| Formula | Symmetry | Case | Functional | Result |
|---|---|---|---|---|
| Mo3Ir(111) surface | Pm-3n | terminated by a half-occupied layer of Ir over 3 Mo | r2SCAN | outer atoms move out from slab middle (Ir) -0.28 Å |
| K2TeOF4 | Cmcm | (001) surface, ending in 2 F over K2TeO | r2SCAN | outer atoms move out from slab middle (F) -0.49 Å |
| Cu5Sn2Te7(100) surface | C2 | terminated by Te over Cu | r²SCAN+rVV10 | outer atoms move out from slab middle (Te) 0.12 Å |
| Ba2InRuO6(10-10) surface | P-3m1 | terminated by BaO (out of Ba2InRuO) over 2 O, BaInRu (out of Ba2InRuO) and O | r2SCAN | outer atoms move out from slab middle (O) -0.05 Å; outer atoms move out from slab middle (Ba) -0.16 Å |
| YCrO4 | I41/amd | (110) surface, ending in 2 O over YCr | r2SCAN | outer atoms move out from slab middle (O) 0.06 Å |
| As2SeS2(110) surface | P2_1/c | terminated by As over Se | r²SCAN+rVV10 | outer atoms move out from slab middle (As) 0.16 Å |
| monoclinic indium monoselenide(001) surface | - | terminated by Se over In | r²SCAN+rVV10 | outer atoms move out from slab middle (Se) 0.04 Å |
| D019 MoRh3(0001) surface | P6_3/mmc | terminated by MoRh3 over MoRh3 | r2SCAN | outer atoms move out from slab middle (Mo) -0.13 Å; outer atoms move out from slab middle (Rh) -0.03 Å |